An O atom (bonded to 3 In; 3.83 Å from the defect) at interstitial H (charge -1; as a hydroxyl; nearest metals In at 2.6 Å, In at 2.7 Å, In at 2.8 Å, In at 2.8 Å and In at 3.1 Å) in non-crystalline In2O3 was studied in HSE06 on r2SCAN geometries (remark: such values missed their lab check; a learned potential made the glass; it may ionize in a larger cell; metals trap two of the electrons, and in HSE06 such forms are almost never as stable as charge +1; includes a lasting rearrangement of the glass), where its ¹⁷O quadrupolar coupling constant C_Q equals 4.96 MHz.
Within r2SCAN, an O atom (bonded to 2 In and 1 Zn; to 2 In, 1 Ga and 1 Zn without the defect; 2.72 Å from the defect) at an O vacancy (charge +2; the missing O was bonded to 1 In, 1 Ga and 1 Zn; nearest metals Ga at 2.1 Å, In at 2.4 Å, Zn at 2.4 Å, Zn at 2.8 Å and In at 3.2 Å) in a-InGaZnO4 (low density, 5.24 g/cc) (remark: such values missed their lab check; a learned potential made the glass) is found to have a ¹⁷O quadrupolar coupling constant C_Q of 5.89 MHz and an electric-field-gradient (EFG) asymmetry η of 0.31.
An O atom (bonded to 2 Ga and 1 Zn; 3.32 Å from the defect) at an O vacancy (charge 0; the missing O was bonded to 1 In and 2 Ga; nearest metals In at 1.4 Å, Ga at 2.0 Å, Ga at 2.5 Å, Zn at 3.5 Å and Ga at 3.5 Å) in non-crystalline In–Ga–Zn oxide with [In]:[Ga]:[Zn] = 2:3:1 was studied in HSE06 on r2SCAN geometries (remark: such values missed their lab check; a learned potential made the glass), where its ¹⁷O quadrupolar coupling constant C_Q equals 5.75 MHz.
An O atom (bonded to 2 Ga and 2 Zn; to 2 Ga and 1 Zn without the defect; 2.56 Å from the defect) at an O vacancy (charge +2; the missing O was bonded to 2 Ga and 1 Zn; nearest metals Ga at 1.8 Å, Zn at 2.0 Å, Ga at 2.7 Å, Zn at 3.0 Å and Zn at 3.5 Å) in non-crystalline In–Ga–Zn oxide with [In]:[Ga]:[Zn] = 1:3:6 was studied in r2SCAN (remark: such values missed their lab check; a learned potential made the glass; includes a lasting rearrangement of the glass), where its ¹⁷O quadrupolar coupling constant C_Q equals -3.19 MHz and its electric-field-gradient (EFG) asymmetry η equals 0.82.
Within r2SCAN, an O atom (bonded to 1 In and 2 Ga at 1.86 to 2.14 Å) in non-crystalline In-Ga oxide of metal composition In:Ga = 3:1 (defect-free, quenched sample 1) (remark: such values missed their lab check; a learned potential made the glass) is found to have a ¹⁷O quadrupolar coupling constant C_Q of 4.52 MHz and an electric-field-gradient (EFG) asymmetry η of 0.35.
An O atom (bonded to 2 In and 1 Ga; 3.13 Å from the defect) at an O vacancy holding one H (charge +1; as H on metal; the missing O was bonded to 3 In and 1 Ga; nearest metals Ga at 1.8 Å, In at 2.3 Å, In at 2.4 Å, Ga at 3.2 Å and In at 3.3 Å) in non-crystalline In-Ga oxide of metal composition In:Ga = 1:1 was studied in HSE06 on r2SCAN geometries (remark: such values missed their lab check; a learned potential made the glass), where its ¹⁷O quadrupolar coupling constant C_Q equals 5.88 MHz.
An O atom (bonded to 1 In, 1 Ga and 1 Zn; 3.47 Å from the defect) at an O vacancy holding one H (charge +1; as H on metal; the missing O was bonded to 2 In and 1 Ga; nearest metals In at 2.0 Å, In at 2.1 Å, Ga at 3.0 Å, In at 3.3 Å and Zn at 3.3 Å) in non-crystalline In–Ga–Zn oxide with [In]:[Ga]:[Zn] = 1:2:1 was studied in r2SCAN (remark: such values missed their lab check; a learned potential made the glass), where its ¹⁷O quadrupolar coupling constant C_Q equals 5.20 MHz and its electric-field-gradient (EFG) asymmetry η equals 0.47.
An O atom (bonded to 4 Zn at 1.88 to 1.99 Å) in non-crystalline In-Zn oxide of metal composition In:Zn = 1:1 (defect-free, quenched sample 3) was studied in r2SCAN with semicore states (remark: such values missed their lab check; a learned potential made the glass), where its ¹⁷O quadrupolar coupling constant C_Q equals 1.63 MHz.
Within r2SCAN, an O atom (bonded to 1 In and 3 Zn; 3.60 Å from the defect) at interstitial H (charge +1; as a hydroxyl; nearest metals Zn at 2.5 Å, Zn at 2.6 Å, In at 2.6 Å, In at 2.6 Å and In at 2.8 Å) in non-crystalline In–Ga–Zn oxide with [In]:[Ga]:[Zn] = 5:1:6 (remark: such values missed their lab check; a learned potential made the glass) is found to have a ¹⁷O quadrupolar coupling constant C_Q of -2.79 MHz and an electric-field-gradient (EFG) asymmetry η of 0.33.
An O atom (bonded to 4 In; 2.93 Å from the defect) at an O vacancy (charge 0; the missing O was bonded to 2 In, 1 Ga and 1 Zn; nearest metals Ga at 1.7 Å, Zn at 1.7 Å, In at 2.5 Å, In at 3.0 Å and Ga at 3.5 Å) in amorphous In-Ga-Zn oxide (In:Ga:Zn = 5:1:3) was studied in LAK on r2SCAN geometries (remark: such values missed their lab check; a learned potential made the glass), where its ¹⁷O quadrupolar coupling constant C_Q equals 1.80 MHz.
An O atom (bonded to 2 In, 1 Ga and 1 Zn at 1.85 to 2.23 Å) in non-crystalline In–Ga–Zn oxide with [In]:[Ga]:[Zn] = 3:1:1 (defect-free, quenched sample 2) was studied in r2SCAN with semicore states (remark: such values missed their lab check; a learned potential made the glass), where its ¹⁷O quadrupolar coupling constant C_Q equals 2.94 MHz.
Within LAK on r2SCAN geometries, an O atom (bonded to 2 In and 1 Ga; 3.18 Å from the defect) at an O vacancy (charge +2; the missing O was bonded to 3 In; nearest metals In at 2.3 Å, In at 2.5 Å, In at 3.0 Å, In at 3.2 Å and In at 3.5 Å) in non-crystalline In–Ga–Zn oxide with [In]:[Ga]:[Zn] = 10:1:1 (remark: such values missed their lab check; a learned potential made the glass) is found to have a ¹⁷O quadrupolar coupling constant C_Q of 4.74 MHz.
An O atom (bonded to 1 In, 1 Ga and 1 Zn; 3.06 Å from the defect) at interstitial H (charge +1; as a hydroxyl; nearest metals Zn at 2.4 Å, Ga at 2.5 Å, In at 2.6 Å, In at 2.9 Å and Ga at 3.0 Å) in non-crystalline In–Ga–Zn oxide with [In]:[Ga]:[Zn] = 3:2:1 was studied in r2SCAN (remark: such values missed their lab check; a learned potential made the glass), where its ¹⁷O quadrupolar coupling constant C_Q equals 5.24 MHz and its electric-field-gradient (EFG) asymmetry η equals 0.43.
An O atom (bonded to 1 In, 1 Ga and 2 Zn; 2.19 Å from the defect) at interstitial H (charge +1; as a hydroxyl; nearest metals In at 2.5 Å, In at 2.6 Å, Zn at 2.7 Å, In at 2.8 Å and Zn at 2.8 Å) in non-crystalline In–Ga–Zn oxide with [In]:[Ga]:[Zn] = 1:1:2 was studied in HSE06 on r2SCAN geometries (remark: such values missed their lab check; a learned potential made the glass), where its ¹⁷O quadrupolar coupling constant C_Q equals 2.37 MHz.
Within r2SCAN, an O atom (bonded to 1 In, 1 Ga and 1 Zn; 2.82 Å from the defect) at an O vacancy holding one H (charge -1; as H on metal; the missing O was bonded to 3 Ga; nearest metals Ga at 1.5 Å, Ga at 1.6 Å, Ga at 2.1 Å, Ga at 2.7 Å and Ga at 3.4 Å) in amorphous In-Ga-Zn oxide (In:Ga:Zn = 1:4:1) (remark: such values missed their lab check; a learned potential made the glass; metals trap two of the electrons, and in HSE06 such forms are almost never as stable as charge +1) is found to have a ¹⁷O quadrupolar coupling constant C_Q of 4.31 MHz and an electric-field-gradient (EFG) asymmetry η of 0.48.
Within r2SCAN, an O atom (bonded to 3 In and 1 Ga; to 2 In and 1 Ga without the defect; 2.69 Å from the defect) at an O vacancy holding two H (charge 0; as two H on metals; the missing O was bonded to 4 In; nearest metals In at 1.9 Å, In at 2.4 Å, In at 2.6 Å, In at 3.5 Å and In at 3.6 Å) in amorphous In-Ga-Zn oxide (In:Ga:Zn = 2:1:1) (remark: such values missed their lab check; a learned potential made the glass; includes a lasting rearrangement of the glass; the sign means little, as η is near 1) is found to have a ¹⁷O quadrupolar coupling constant C_Q of 1.79 MHz and an electric-field-gradient (EFG) asymmetry η of 0.99.
An O atom (bonded to 1 Ga and 3 Zn; to 1 Ga and 2 Zn without the defect; 3.06 Å from the defect) at interstitial H (charge -1; as a hydroxyl; nearest metals Zn at 2.5 Å, Zn at 2.6 Å, Zn at 2.7 Å, Zn at 3.0 Å and Zn at 3.0 Å) in non-crystalline Ga-Zn oxide of metal composition Ga:Zn = 1:5 was studied in HSE06 on r2SCAN geometries (remark: such values missed their lab check; a learned potential made the glass; it may ionize in a larger cell; metals trap two of the electrons, and in HSE06 such forms are almost never as stable as charge +1), where its ¹⁷O quadrupolar coupling constant C_Q equals -2.83 MHz.
An O atom (bonded to 3 Ga at 1.87 to 1.94 Å) in non-crystalline Ga2O3 (defect-free, quenched sample 2) was studied in HSE06 on r2SCAN geometries (remark: such values missed their lab check; a learned potential made the glass), where its ¹⁷O quadrupolar coupling constant C_Q equals 6.16 MHz.
Within HSE06 on r2SCAN geometries, an O atom (bonded to 2 In and 2 Zn; to 2 In and 1 Zn without the defect; 3.36 Å from the defect) at an O vacancy (charge 0; the missing O was bonded to 1 In and 3 Zn; nearest metals Zn at 1.7 Å, In at 1.9 Å, Zn at 2.1 Å, Zn at 2.4 Å and Zn at 3.2 Å) in non-crystalline In-Zn oxide of metal composition In:Zn = 1:3 (remark: such values missed their lab check; a learned potential made the glass; it may ionize in a larger cell; the sign means little, as η is near 1) is found to have a ¹⁷O quadrupolar coupling constant C_Q of 4.25 MHz.
An O atom (bonded to 2 In and 1 Ga; 3.85 Å from the defect) at interstitial H (charge -1; as a hydroxyl; nearest metals Ga at 2.3 Å, In at 2.6 Å, Ga at 2.7 Å, In at 3.0 Å and Ga at 3.5 Å) in amorphous In-Ga oxide (In:Ga = 2:1) was studied in HSE06 on r2SCAN geometries (remark: such values missed their lab check; a learned potential made the glass; it may ionize in a larger cell; metals trap two of the electrons, and in HSE06 such forms are almost never as stable as charge +1; includes a lasting rearrangement of the glass), where its ¹⁷O quadrupolar coupling constant C_Q equals 5.72 MHz.
An O atom (bonded to 1 In and 2 Ga at 1.79 to 2.04 Å) in non-crystalline In–Ga–Zn oxide with [In]:[Ga]:[Zn] = 1:3:2 (defect-free, quenched sample 5) was studied in r2SCAN (remark: such values missed their lab check; a learned potential made the glass), where its ¹⁷O quadrupolar coupling constant C_Q equals 4.41 MHz and its electric-field-gradient (EFG) asymmetry η equals 0.24.
Within r2SCAN, an O atom (bonded to 3 In and 1 Zn; to 2 In and 1 Zn without the defect; 3.90 Å from the defect) at an O vacancy holding two H (charge +2; as one H on metal and a hydroxyl; the missing O was bonded to 2 In and 2 Zn; nearest metals In at 2.2 Å, In at 2.6 Å, Zn at 2.7 Å, Zn at 3.0 Å and In at 3.8 Å) in amorphous In-Ga-Zn oxide (In:Ga:Zn = 2:1:2) (remark: such values missed their lab check; a learned potential made the glass; the structure isn't a minimum in HSE06) is found to have a ¹⁷O quadrupolar coupling constant C_Q of 5.83 MHz and an electric-field-gradient (EFG) asymmetry η of 0.63.
An O atom (bonded to 3 Ga at 1.85 to 2.01 Å) in non-crystalline Ga-Zn oxide of metal composition Ga:Zn = 2:1 (defect-free, quenched sample 1) was studied in LAK on r2SCAN geometries (remark: such values missed their lab check; a learned potential made the glass), where its ¹⁷O quadrupolar coupling constant C_Q equals 4.55 MHz.
An O atom (bonded to 3 In and 1 Zn; 3.80 Å from the defect) at interstitial H (charge +1; as a hydroxyl; nearest metals In at 2.4 Å, In at 2.6 Å, In at 2.8 Å, In at 2.9 Å and In at 3.4 Å) in non-crystalline In–Ga–Zn oxide with [In]:[Ga]:[Zn] = 3:1:2 was studied in LAK on r2SCAN geometries (remark: such values missed their lab check; a learned potential made the glass), where its ¹⁷O quadrupolar coupling constant C_Q equals 3.99 MHz.